{"compound": "GaAl2Te3", "space_group": "C2/m", "system": "sheet, 1 layer", "method": "TASK", "calculated bandgap energy [eV]": 2.6}
{"compound": "CoLaPoO6", "space_group": "P312", "system": "(11-20) face, d_slab = 5.2 Å", "method": "hybrid DFT (HSE06)", "conduction band minimum below the vacuum level [eV]": 5.1}
{"compound": "Sn2Pd4Ca3", "space_group": "C2/m", "method": "r²SCAN+SOC", "remark": "doubtful", "near-Fermi-level density of states (DOS, window half-width ≈ 0.2 eV) [states/eV per atom]": 0.409}
{"compound": "LuAl3C3", "space_group": "P63/mmc", "system": "neutral Lu vacancy, 56-atom cell, from the pure elements", "method": "r²SCAN+D3(BJ)-ATM", "remark": "doubtful", "formation energy E_f [eV]": 6.8}
{"compound": "AlNbHf2", "space_group": "Cmcm", "system": "(010) face, d_slab = 9.9 Å", "method": "TM", "electron work function [eV]": 3.9}
{"compound": "CuGdO3", "space_group": "Pnma", "system": "(100) face, d_slab = 12.5 Å", "method": "DFT (PBEsol)", "conduction band minimum below the vacuum level [eV]": 5.6}
{"compound": "Nb4Ta2As3P3", "space_group": "Cm", "system": "vanadium dopant on a niobium site (site 1 of 4), 1/12 substitution", "method": "DFT (r2SCAN)", "near-Fermi-level density of states (DOS, window half-width ≈ 0.4 eV) [states/eV per atom]": 0.241}
{"compound": "PdMg2", "space_group": "I4/mcm", "system": "(101) face, d_slab = 6.3 Å", "method": "DFT (r2SCAN)", "γ_surf [J m-2]": 1.1}